compound  space group  theory  remark  result
Ta5Sb  P2/m  HISS+SOC  -  density of states N(E) averaged over approximately E_F ± 0.2 eV 0.530 states/eV per atom
Pb2SnTiO6  Fm-3m  LDA  doubtful: it includes the strain energy of another functional's geometry  E_form -2.14 eV per atom